Calculated properties

Task: estimate the transition-state theory with Eckart tunneling on ωB97M-V//ωB97X-D3(BJ) result for the gas-phase protolysis Mo(CH2CHCH2)Cp(CO)2 + H2O2 → Mo(OOH)Cp(CO)2 + CH3CHCH2 (remark: this method missed its lab check on rates; part of the path wasn't followed, so the barrier may be higher).
Answer: base-10 logarithm of the high-pressure-limit probability of reaction per collision at 100 °C -17.7, base-10 logarithm of the high-pressure-limit probability of reaction per collision at 200 °C -15.1, base-10 logarithm of the high-pressure-limit probability of reaction per collision at 300 °C -13.3 and base-10 logarithm of the high-pressure-limit probability of reaction per collision at 400 °C -12.0

Task: estimate the binary-encounter-Bethe (BEB) theory on G0W0 levels//ωB97X-D3(BJ) result for gaseous ScCl3(AsH3) (name: (arsine)trichloroscandium) (remark: not checked against measurements).
Answer: electron-impact TICS at 12 eV 0.259 Å², electron-impact TICS at 15 eV 3.15 Å², electron-impact TICS at 20 eV 8.07 Å², electron-impact TICS at 30 eV 14.2 Å², electron-impact TICS at 50 eV 18.5 Å² and electron-impact TICS at 70 eV 19.0 Å²

Q: What does DFT-r2SCAN give for Co diffusing by the vacancy mechanism in ruthenium monosilicide [Pm-3m] (on Si's site, paired with a vacancy of Si) (remark: a structure wasn't relaxed in its final electronic state)?
A: The Bader charge on Co at the saddle point is 0.37 e, the m_Co at the TS is 1.98 μB, the saddle-point relaxation volume is 1.3 Å^3 and the minimum Co-Ru distance at the transition state is 2.32 Å.

Q: What does LC-ωPBE-D3(BJ)/SMD//B3LYP-D4 with no outer waters give for the aqueous conversion of [LaBr(H2O)7]²⁺ (square antiprismatic, singlet) to [LaBr(H2O)9]²⁺ (bicapped square antiprismatic, singlet) (balanced by liquid water) (remark: not checked against measurements)?
A: The standard Gibbs energy change at 25 °C is 26.9 kJ/mol.

Q: What does optB88-vdW on rev-vdW-DF2 geometries give for an ordered monolayer of the amine C12H27N (R-NH2 → RNH2*, R = dodecyl) on bare Pt(111) surface (3.75 molecules per nm², 1 per cell) (remark: not checked against measurements; noisy by about 0.05 eV)?
A: The φ (uncoated substrate) is 6.00 eV.

Q: What does DFT-HSE06 give for a N-on-O substitution neighboring a H interstitial in alpha-quartz germanium dioxide (charge +1, spin 1/2, about C1 symmetry, nucleus: O with 2 Ge at 1.74 to 1.75 Å, 3.28 Å from the atom with the most spin)?
A: The ¹⁷O isotropic hyperfine coupling constant is -2.03 MHz, the A_dip(¹⁷O) (A∥ = A_iso + 2A_dip) is -1.13 MHz, the ¹⁷O NQCC is -7.40 MHz, the quadrupole asymmetry parameter is 0.64, the net unpaired spin inside the atomic Voronoi polyhedron is 0.005 electrons and the p-orbital spin population in the atom's PAW sphere is 0.004 electrons.

Task: estimate the r²SCAN+rVV10 result for an SnS-type monolayer of SnGeTe2 (Ge and Te above, Sn and Te below) (in a form with no polar shift, on its own relaxed lattice) (remark: not checked against measurements).
Answer: ΔE vs. the polar structure 72.63 meV per 4-atom cell

Task: estimate the DFT-r2SCAN result for an O atom (bonded to 3 Ga; 2.97 Å from the defect) at an O vacancy (charge +2; the missing O was bonded to 2 Ga and 1 Zn; nearest metals Ga at 2.0 Å, Ga at 2.3 Å, Zn at 2.5 Å, Ga at 3.1 Å and Ga at 3.4 Å) in amorphous ternary oxide containing gallium and zinc in a mole ratio of 2 to 1 (remark: not checked against measurements; a learned potential made the glass; includes a lasting rearrangement of the glass; without the cell's charged background, about 0.2 eV higher per unit of positive charge; with the core hole its sign may differ).
Answer: O 1s BE shift (initial state only) vs. mean O BE of the defect-free film 0.69 eV and initial-state contribution to the O 1s binding energy shift, referenced to the same atom with no defect present -0.03 eV

Task: estimate the DFT (LDA) result for HfO2:Y (Pca2₁, 12.5% cation-site substitution, 3.12% of O sites vacant for charge balance) ((111) film at +2% biaxial strain, one quasi-random Hf28Y4O62 cell, uniform polarization reversal with oxygen crossing the cation planes, through Pbcm) (remark: the same calculation in r2SCAN+rVV10 missed its lab check; real films switch at far lower fields).
Answer: intrinsic coercive field for forward switching, from the steepest slope of the energy path 25.0 MV/cm and intrinsic switching field from the maximum slope of the energy path, backward 30.5 MV/cm

Task: estimate the optB88-vdW on rev-vdW-DF2 geometries result for an ordered monolayer of the alkene C10H20 (Si-H* + R-CH=CH2 → Si-CH2CH2R*, R = octyl) on Si(110), with one H on each top Si atom (remark: not checked against measurements; a small difference, which magnifies errors).
Answer: differential reaction energy per molecule from 3.19 to 4.79 molecules/nm² (negative = favorable) -2.2 eV

Task: estimate the HSE06-D3(BJ)//r²SCAN+rVV10 with a ωB97M-V cluster correction result for the reaction O-H* + Ta(NMe2)5 → O-Ta(NMe2)4* + HNMe2 (first ligand exchange) on Ge(100)-(2×1) with one OH and one H per dimer, all OH on the same side of the dimer row (1.28 nm² cell) (remark: r2SCAN+rVV10 missed its lab check on barriers).
Answer: Ea (relative to the adsorbed state) 0.15 eV, apparent activation energy (TS relative to the separated reactants) -1.00 eV, Ea,rev (from adsorbed products) 1.46 eV and overall kinetic barrier for reaction and desorption (largest cumulative climb between any state and a later one) 1.04 eV

Task: estimate the HSE06 on r²SCAN geometries result for an O atom (bonded to 3 In and 1 Ga; 3.23 Å from the defect) at an O vacancy holding one H (charge +1; as H on metal; the missing O was bonded to 2 In and 2 Ga; nearest metals Ga at 1.6 Å, In at 2.2 Å, In at 2.3 Å, Ga at 2.6 Å and Ga at 3.6 Å) in amorphous ternary oxide containing indium and gallium in a mole ratio of 1 to 1 (remark: such values missed their lab check; a learned potential made the glass).
Answer: C_Q (e²qQ/h) of ¹⁷O -2.69 MHz

Task: estimate the PBEsol ΔSCF on r²SCAN+rVV10 geometries result for an O atom (in CHO2; bonded to C, and to Ti of the surface; one of 2 alike) of reacted HCOOH (split into CHO2 (on Ti) and H (on O)) on clean rutile TiO2(110) surface (coverage 0.87 per nm²) (remark: other products may be lower).
Answer: O 1s core-level binding energy (CLBE, from the surface's pre-adsorption vacuum level, aligned to one measured peak) 538.06 eV and XPS chemical shift of O 1s from the substrate component 1.94 eV

Task: estimate the BEEF-vdW on rev-vdW-DF2 geometries result for an ordered monolayer of the carboxylic acid C12H24O2 (R-COOH → RCOO* + ½ H2, R = undecyl) on bare Ir(111) (4.49 molecules per nm², 2 per cell) (remark: not checked against measurements; a thicker slab probably binds a little more strongly).
Answer: energy change per molecule on reaction of the gas with the uncoated surface (negative if energy is released) -1.14 eV

Task: estimate the RPBE result for one Ga atom adsorbed on the (0001) face of Ru whose fcc hollows are saturated with H (remark: the same calculation in r2SCAN+rVV10 missed its lab check on metal adatoms).
Answer: adsorption energy referenced to the isolated gas-phase atom (negative if bound) -2.027 eV

Q: What does binary-encounter-Bethe (BEB) theory on Hartree-Fock orbitals with an ωB97M-V threshold give for gaseous AsCl2(OiPr) (name: dichloro(isopropoxy)arsine) (remark: not checked against measurements)?
A: The energy of the electron-impact ionisation cross-section maximum is 76 eV.

Q: What does DFT-r2SCAN give for a Ca-on-Zr substitution neighboring a H interstitial in monoclinic zirconia (charge -1, atom: O with 3 Zr at 2.10 to 2.21 Å and 1 Ca at 2.29 Å, 2.3 Å from the defect)?
A: The ground-state q_Bader(O) is -1.36 e and the O Bader charge variation ΔQ with respect to the perfect lattice is 0.00 e.

Task: estimate the r²SCAN + one-dimensional multiphonon theory with HSE06 coupling result for a N-on-O substitution neighboring a N-on-O substitution in monoclinic hafnium oxide [P2_1/c] (on the O site with 3 Hf neighbours at a mean 2.08 Å and the O site with 3 Hf neighbours at a mean 2.08 Å, net spin 1 μB at charge +1 and 0 μB at charge 0) (remark: it has rearranged away from the named sites; one charge is never the lowest (negative U); the host also self-traps holes; from an extrapolated curve; depends on where the coupling is taken; such values missed their lab check badly, and real capture can be far faster).
Answer: direct multiphonon-emission cross section for valence-band hole capture at room temperature, q = 0 3.3e-16 cm²

Task: estimate the DFT-r2SCAN result for a F-on-Te substitution in cubic cadmium telluride (net spin 1 μB at charge 0 and 0 μB at charge -1) (remark: one charge is never the lowest (negative U); it has rearranged away from the named sites; such values missed their lab check).
Answer: relaxation energy in charge state 0, from the equilibrium geometry of charge state -1 0.44 eV and relaxation energy in charge state -1, from the equilibrium geometry of charge state 0 0.61 eV

Q: What does r²SCAN+rVV10 give for the band of the N-H stretch of hydrogen-bonded NH2 bonded to Hf and Si (one mode per cell) at the reacting site after the step N-H* + HfBr4 → N-HfBr3* + HBr on β-Si3N4(0001) with surface densities of 6.0 nm⁻² for NH2 and 6.0 nm⁻² for NH (1.5 nm² cell) (remark: not checked against measurements; the product may have lower forms)?
A: The infrared band strength per cell for out-of-plane polarisation is 13 km/mol.

Task: estimate the DFT-HSE06 result for P_In defect near the interface between Al2O3 and In-terminated InP(001) (3.0 Å into the InP from interface 1, the upper cation-terminated (001) face of InP against Al2O3, at a site bonded to 4 P) (remark: one site in one model; a metastable level; includes a wider rearrangement of the stack; this method missed its lab check; includes rebonding).
Answer: defect transition level above the valence band of InP for charge +1 → +2, without lattice relaxation after the transition 0.26 eV, relaxation energy after the vertical transition from charge +1 to +2 0.70 eV and configuration-coordinate difference ΔQ between the +2 and +1 charge states 22.0 amu^½ Å

Task: estimate the DFT-r2SCAN result for an In atom (bonded to 5 O; 3.87 Å from the defect) at interstitial H (charge +1; as a hydroxyl; nearest metals Zn at 2.3 Å, Ga at 2.5 Å, In at 2.6 Å, In at 3.4 Å and In at 3.4 Å) in amorphous In-Ga-Zn oxide (In:Ga:Zn = 4:1:1) (remark: such values missed their lab check, which had only other elements; a learned potential made the glass; includes a lasting rearrangement of the glass).
Answer: ¹¹⁵In nuclear quadrupole coupling constant (C_Q) 189 MHz and η (EFG) 0.72

Q: What does rev-vdW-DF2//r²SCAN+rVV10 give for a neutral N atom on Ge's site in clean Ge(001)-2×1 with −3.0% in-plane biaxial strain (1.20 nm² cell) (remark: r2SCAN+rVV10 missed its lab check; includes a rearrangement of the surface; may include the trapping of the dopant's carrier)?
A: The segregation energy from the ninth to the second atomic layer, negative if favourable is -1.28 eV and the segregation energy from layer 9 to layer 3 (beneath a dimer row), negative if favorable is -1.02 eV.

Task: estimate the r²SCAN ΔSCF on r²SCAN+rVV10 geometries result for an N atom (in CH3N; bonded to C, and to 3 W of the surface) of the adsorbed product of the step NMe2* → NMe* + CH3* (earlier: NMe2 is adsorbed alone) on clean W(110) surface (coverage 0.88 per nm²) (remark: not checked against measurements; the product may have lower forms).
Answer: core-level N 1s binding-energy shift (relative to N bonded to H and 2 C in gaseous HNMe2, after adding the adsorbate-free surface's work function) -2.47 eV, initial-state part of the N 1s shift (relative to N bonded to H and 2 C in gaseous HNMe2, after adding the adsorbate-free surface's work function) 1.89 eV and final-state (screening) part of the N 1s shift (relative to N bonded to H and 2 C in gaseous HNMe2, after adding the adsorbate-free surface's work function) -4.36 eV

Task: estimate the B3LYP-D4/C-PCM result for TS2 of the F⁻-mediated Si-Si bond cleavage in water for the silicon model cluster SiH(SiH3)2-SiH3 (6 further explicit waters, etchant at 1 mol/L, direct path with no adduct; at this point: Si-O forms and 2 H transfers).
Answer: r(Si–Si_leaving) 5.924 Å, magnitude of the imaginary frequency ν‡ 1275 cm^-1, d(Si–O) of the forming bond 2.385 Å and angle of the bond being formed to the leaving-group bond 40 °

Q: What does HISS give for Al on C's site next to a vacancy of C in C [Fd-3m] (net spin 2 μB at charge -1 and 1 μB at charge -2) (remark: such values missed their lab check)?
A: The photoluminescence linewidth at 0 K for recombination of a conduction-band electron with the defect in charge state -1 is 0.34 eV and the PL FWHM (0 K, hole capture, initial charge -2) is 0.16 eV.

Q: What does DFT-r2SCAN give for a free-standing 1.1 nm thick (0001) film of niobium disilicide [P6_222] (5 atomic layers) (remark: not checked against measurements)?
A: The per-atom excess energy E_exc vs. bulk (0 K) is 0.399 eV per atom and the energy relative to bulk, normalised to the nominal surface area (T = 0 K) is 2.39 J m⁻².

Q: What does DFT-r2SCAN give for v_{Ti}-mediated Y_{Ti} diffusion in Ti2CN [I4_1/amd] (an ordered alloy) (remark: this method missed its lab check)?
A: The activation energy for diffusion with a frozen-in vacancy concentration is 4.23 eV.

Q: What does a mean-field microkinetic model on optB88-vdW//rev-vdW-DF2 (worse than guessing on published processes) give for the thermal ALD cycle Ni(CO)4 → purge → Al(CH3)3 → purge for NiAl on the Al/Ni-terminated (110) surface of NiAl (doses: 10 Pa for 2 s then 100 Pa for 10 s, with 5 s purges) (remark: this model missed its lab check; growth from the precursor alone may be false; the model has no sink for the precursor's carbon, so any that stays limits growth; saturation is unsure, as dense layers rebuild the surface; no growth of NiAl, with solid C favoured; that may be false, as this functional puts deposition too far uphill; not yet steady)?
A: The net Al atom uptake per ALD cycle at 300 °C is 0.18 atoms/nm² and the net Ni atom uptake per ALD cycle at 300 °C is 0.12 atoms/nm².

Task: estimate the RPBE-D3//r²SCAN+rVV10 result for PH3 on an a-Ta2O5 surface with an OH density of 4.7 nm⁻² (coverage 0.79 per nm², intact) (remark: not checked against measurements; one small patch, and a learned potential made the glass; the surface is metastable, as it has a lower form).
Answer: E_ads (negative for stable adsorption) -0.53 eV

Q: What does r²SCAN-D4/SMD//B3LYP-D4 give for the aqueous cleavage of the Ge-O bond of GeF3-OGe(OH)3 (a cluster model of GeO2) by HF2⁻ (3 further explicit waters, etchant at 1 mol/L, associative path) (remark: this method missed its lab check; the change with temperature is unreliable)?
A: The per-bond log10 TST rate (rate in s⁻¹) for 1 M etchant at T = 80 °C is 5.2.

Task: estimate the DFT-r2SCAN result for an Y-on-Mo substitution in molybdenum mononitride [Pnma].
Answer: net Bader charge of yttrium 1.80 e, μ(Y) 0 μB, Ω_rel 7.0 Å^3, shortest Y-N interatomic distance 2.25 Å and shortest Y-Mo interatomic distance 2.82 Å